Simulation summary

WC run on Pd6MoZr [#25] finished: electronic DOS in a window of about ±0.2 eV centered on the Fermi energy = 0.696 states/eV per atom